Simulation summary

r²SCAN predicts that tetragonal FeRh3Ti8 (P4/mmm, no. 123) has a cell volume per atom of 15.0 Å³/atom.